DFT results

Q: What does HSE06 give for NaCl-type tin monotelluride (remark: perhaps up to 10% too high, since a strain may close the gap in r²SCAN, which corrects its k-mesh)?
A: The effective isotropic shear modulus μ is 31.1 GPa, the effective isotropic Young modulus Y is 75.5 GPa, the isotropic transverse contraction ratio is 0.216, the C11 is 128 GPa, the C12 is 2.2 GPa and the C13 is 2.2 GPa.
In the lab, it shows a shear modulus of 19.7 GPa (ultrasonic pulse echo), a Young's modulus of 51.2 GPa (ultrasonic pulse echo), a Poisson's ratio of 0.3 (ultrasonic pulse echo), a C11 of 109.3 GPa (298 K) and a C12 of 7.5 GPa (298 K).

Task: estimate the diffusion Monte Carlo result for CdI2-type magnesium iodide [P-3m1] (structure relaxed with r2SCAN+rVV10).
Answer: atomisation energy per atom 2.68 eV per atom
Measurements on it find a cohesive energy of 2.52 eV per atom (heats of formation).

Task: estimate the rVV10 result for C15 CaAl2.
Answer: C33 115 GPa, C44 41.4 GPa and C66 41.4 GPa

Q: What does HSE06 give for thallium niobium sulfide (Tl4Nb2S11) [P-1]?
A: The theoretical energy band gap is 2.07 eV.

Q: What does HSEsol give for cerium hexaboride (CeB6) [Pm-3m]?
A: The heat of formation is -0.58 eV per atom.
In experiments on it, the formation enthalpy is -351.46 kJ/mol (298 K).

Q: What does r2SCAN0 give for CdSiP2 [I-42d]?
A: The heat of formation is -0.32 eV per atom.
In experiments on it, the formation enthalpy is -108.8 kJ/mol.

Q: What does revPBE give for cesium hydroxide (CsOH) [Cmc21]?
A: The volume is 30.3 Å3/atom.

Q: What does DD-RSH-CAM with spin-orbit coupling give for thorium selenide (Th2Se5) [Pbcn] (r2SCAN-optimized structure)?
A: The theoretical min. direct gap is 1.31 eV.

Q: What does PBEsol give for ThSi2-type barium digermanide?
A: The heat of formation is -0.56 eV per atom.

Task: estimate the r2SCAN0 result for ErVO4 [I41/amd] (remark: 4f levels left out).
Answer: theoretical energy band gap 5.68 eV

Q: What does optB88-vdW give for NbCo3 [P63mc]?
A: The spin magnetic moment μ_S on the niobium atom is 0.21 μ_B and the spin magnetic moment μ_S on the cobalt atom is 1.36 μ_B.

Q: What does r2SCAN with its own U and V give for Zn2MoO4(SeO3) [P21] (r2SCAN-optimized structure)?
A: The theoretical energy band gap is 4.70 eV.